First-principles data

1. Ca-Ag-Bi compound Ca4Ag3Bi [R-3m, no. 166]: SOGGA energy of formation -0.40 eV per atom
2. Hf5TiRh4 [P4/mmm]: DFT-PBEsol energy of formation -0.68 eV per atom
3. molybdenum gallium boride (Mo3Ga2B2) [Immm, no. 71]: hybrid DFT (HSE06) (remark: doubtful: it includes the strain energy of another functional's geometry) energy of formation 0.13 eV per atom
4. rubidium scandium gallium fluoride (RbScGaF7) [Amm2, no. 38]: DFT (r2SCAN) energy of formation -3.47 eV per atom
5. W3Se3S2Te [Cm, no. 8]: PET-OMat-S+D3(BJ) (machine-learned potential) energy of formation -0.59 eV per atom
6. rubidium sodium mercury bromide (RbNaHg2Br6) [R-3, no. 148]: r2SCAN+D3(BJ) energy of formation -1.24 eV per atom
7. Nb4TeS7 [P3m1, no. 156]: rev-vdW-DF2 energy of formation -1.09 eV per atom
8. Mg4Mn3CdS4Te4 [Cm]: DFT (r2SCAN) energy of formation -1.05 eV per atom
9. AgCuF3 [Pnma]: DFT-PBEsol energy of formation -1.23 eV per atom
10. SrAu3 [R-3m]: DFT (r2SCAN) energy of formation -0.58 eV per atom
11. Pd-Sn compound Pd13Sn2 [P-1, no. 2]: DFT (r2SCAN) energy of formation -0.30 eV per atom
12. Sn4Ge6SiC [Cm, no. 8]: hybrid DFT (HSE06) energy of formation 0.27 eV per atom
13. palladium tungsten phosphide (PdWP2) [P6_3/mmc, no. 194]: DFT (r2SCAN) energy of formation -0.41 eV per atom
14. Co3Si2Ge [P-3m1, no. 164]: DFT-PBEsol energy of formation -0.37 eV per atom
15. francium zinc iodide (FrZnI3) [Cmc2_1, no. 36]: PET-MAD-S 1.6+D3(BJ) (machine-learned potential) energy of formation -1.36 eV per atom
16. V3Se [Pm-3n]: DFT-PBEsol energy of formation -0.35 eV per atom